compound  system  method  remark  result
gaseous Ge(NH2)(dmamp)  name: amido(1-dimethylamino-2-methyl-2-propoxo)germanium  PBE0-D3(BJ)//ωB97X-D3(BJ)  not checked against measurements; the ion is at best metastable; a dipole-bound anion wouldn't show in this basis  adiabatic electron affinity (the anion is rearranged) -0.28 eV
gaseous Cr(CO)4(PMe3)  name: tetracarbonyl(trimethylphosphine)chromium  r2SCAN-D4//ωB97X-D3(BJ)  not checked against measurements  adiabatic electron affinity 1.78 eV; anion vertical detachment energy 2.10 eV
gaseous BCl3(PMe3)  name: trichloro(trimethylphosphine)boron  CCSD(T)//ωB97X-D3(BJ)  not checked against measurements; the ion is at best metastable; a dipole-bound anion wouldn't show in this basis  adiabatic electron affinity (the anion is in loosely held pieces) -0.50 eV